First-principles data

When 2-atom Pt cluster on the clean buckled-dimer Ge(100)-p(2×2) surface (lowest form found, including any reaction with the surface) is calculated with r2SCAN+rVV10 (remark: this method missed its lab check; an atom lies within the surface; may include a change of the surface itself; it reacts with the surface, and a lower structure may well be missing), the binding energy per atom against isolated adatoms (positive if bound) is 0.69 eV.

When Re ad-cluster of 3 atoms on Si(111) with full H termination, one H to each top Si atom (lowest form found, including any reaction with the surface) is calculated with rev-vdW-DF2 (remark: the same calculation in r2SCAN+rVV10 missed its lab check; it reacts with the surface, and a lower structure may well be missing), the binding energy per atom against isolated adatoms (positive if bound) is 0.76 eV, the energy per atom relative to the bulk metal is 2.69 eV and the binding energy per atom against free atoms (positive if bound) is 5.39 eV.

When Rh_3 cluster on the clean TiN(100) surface (lowest form found, unreacted with the surface) is calculated with RPBE (remark: the same calculation in r2SCAN+rVV10 missed its lab check), the binding energy per atom against isolated adatoms (positive if bound) is 0.39 eV, the energy to detach one atom as an isolated adatom is 0.66 eV, the energy per atom relative to the bulk metal is 1.38 eV and the binding energy per atom against free atoms (positive if bound) is 3.61 eV.

We ran r2SCAN+rVV10 on a 3-atom Sn cluster on bare GaN(10-10) (lowest form found, unreacted with the surface) (remark: this method missed its lab check) and found that its binding energy per atom against isolated adatoms (positive if bound) is 0.56 eV, its energy to detach one atom as an isolated adatom is 0.99 eV and its binding energy per atom against free atoms (positive if bound) is 3.40 eV.

When the m-HfO2(-111)-supported Co_3 cluster (bare support) (lowest form found, unreacted with the surface) is calculated with DFT-PBEsol (remark: the same calculation in r2SCAN+rVV10 missed its lab check; rests on an intact structure that is metastable against reacting with the surface), the binding energy per atom against isolated adatoms (positive if bound) is 1.43 eV and the energy to detach one atom as an isolated adatom is 2.22 eV.

When the Pd_6 cluster on α-Al2O3(0001) hydroxylated with 15.3 bridging OH per nm² (lowest form found, unreacted with the surface) is calculated with r2SCAN+rVV10 (remark: this method missed its lab check), the binding energy per atom against isolated adatoms (positive if bound) is 1.21 eV, the energy to detach one atom as an isolated adatom is 1.54 eV, the binding energy per atom against free atoms (positive if bound) is 2.59 eV, the energy to split into adsorbed clusters of 4 and 2 atoms is 2.65 eV and the energy to split into adsorbed clusters of 3 and 3 atoms is 3.29 eV.

When a 6-atom Cu cluster on bare bixbyite In2O3(111) (lowest form found, unreacted with the surface) is calculated with rev-vdW-DF2 (remark: the same calculation in r2SCAN+rVV10 missed its lab check), the binding energy per atom against isolated adatoms (positive if bound) is 0.08 eV, the energy to detach one atom as an isolated adatom is 0.39 eV, the energy per atom relative to the bulk metal is 0.83 eV, the binding energy per atom against free atoms (positive if bound) is 2.77 eV and the energy to split into adsorbed clusters of 3 and 3 atoms is 0.65 eV.

When adsorbed Ni cluster of size n = 2 on Co(0001) (lowest form found, unreacted with the surface) is calculated with RPBE (remark: the same calculation in r2SCAN+rVV10 missed its lab check), the binding energy per atom against isolated adatoms (positive if bound) is 0.14 eV, the energy to detach one atom as an isolated adatom is 0.28 eV, the energy per atom relative to the bulk metal is 0.72 eV and the binding energy per atom against free atoms (positive if bound) is 3.42 eV.

When adsorbed Ru cluster of size n = 4 on Cu(111) (lowest form found, unreacted with the surface) is calculated with r2SCAN+rVV10 (remark: this method missed its lab check; its magnetic state differs between methods), the binding energy per atom against isolated adatoms (positive if bound) is 1.32 eV, the energy to detach one atom as an isolated adatom is 2.08 eV, the energy per atom relative to the bulk metal is 1.90 eV, the binding energy per atom against free atoms (positive if bound) is 4.77 eV and the energy to split into adsorbed clusters of 2 and 2 atoms is 2.56 eV.

We ran RPBE on a 2-atom Cu cluster on θ-TaN(0001) with a full layer of NH in the sites of the next N (lowest form found, unreacted with the surface) (remark: the same calculation in r2SCAN+rVV10 missed its lab check; an idealized termination) and found that its binding energy per atom against isolated adatoms (positive if bound) is 0.40 eV, its energy to detach one atom as an isolated adatom is 0.81 eV, its energy per atom relative to the bulk metal is 1.81 eV and its binding energy per atom against free atoms (positive if bound) is 1.23 eV.

We ran r2SCAN+rVV10 on Co_5 cluster on the clean TaC(100) surface (lowest form found, unreacted with the surface) (remark: this method missed its lab check; a larger cell may hold a lower, longer shape) and found that its binding energy per atom against isolated adatoms (positive if bound) is 0.99 eV, its energy to detach one atom as an isolated adatom is 1.26 eV, its binding energy per atom against free atoms (positive if bound) is 3.97 eV and its energy to split into adsorbed clusters of 3 and 2 atoms is 1.40 eV.

When a 6-atom In cluster on Ru(0001), with a full layer of H in fcc hollows (lowest form found, unreacted with the surface) is calculated with r2SCAN+rVV10 (remark: this method missed its lab check; a larger cell may hold a lower, longer shape), the binding energy per atom against isolated adatoms (positive if bound) is 0.05 eV, the energy to detach one atom as an isolated adatom is -0.05 eV, the binding energy per atom against free atoms (positive if bound) is 2.61 eV, the energy to split into adsorbed clusters of 4 and 2 atoms is 0.03 eV and the energy to split into adsorbed clusters of 3 and 3 atoms is 0.00 eV.

We ran DFT-PBEsol on adsorbed Cu cluster of size n = 2 on Rh(111) (lowest form found, unreacted with the surface) (remark: the same calculation in r2SCAN+rVV10 missed its lab check) and found that its binding energy per atom against isolated adatoms (positive if bound) is 0.13 eV, its energy to detach one atom as an isolated adatom is 0.26 eV, its energy per atom relative to the bulk metal is 0.52 eV and its binding energy per atom against free atoms (positive if bound) is 3.56 eV.

We ran DFT-PBEsol on copper cluster (2 atoms) on SiO2 (α-cristobalite, (101) surface, 4.9 Si-CH3 per nm²) (lowest form found, unreacted with the surface) (remark: the same calculation in r2SCAN+rVV10 missed its lab check) and found that its binding energy per atom against isolated adatoms (positive if bound) is 1.29 eV, its energy to detach one atom as an isolated adatom is 2.58 eV, its energy per atom relative to the bulk metal is 2.44 eV and its binding energy per atom against free atoms (positive if bound) is 1.64 eV.

We ran HSE06+D3(BJ)//r2SCAN+rVV10 on Au_6 cluster adsorbed on a freestanding MoS2 monolayer with a top-side S vacancy concentration of 1/16 (lowest form found, unreacted with the surface) (remark: the same calculation in r2SCAN+rVV10 missed its lab check; each separated part has a vacancy of its own) and found that its binding energy per atom against isolated adatoms (positive if bound) is -0.81 eV and its energy to split into adsorbed clusters of 4 and 2 atoms is -0.26 eV.

When a 3-atom Ir cluster on monolayer 1T-HfS2 (lowest form found, including any reaction with the surface) is calculated with r2SCAN+rVV10 (remark: this method missed its lab check; it reacts with the surface, and a lower structure may well be missing), the binding energy per atom against isolated adatoms (positive if bound) is 1.26 eV, the energy per atom relative to the bulk metal is 1.46 eV and the binding energy per atom against free atoms (positive if bound) is 6.12 eV.